Computed values

According to GGA-PBEsol, ZnVAlO4 [Imma] (spins ferromagnetic) has a formation energy per atom of -2.40 eV/atom.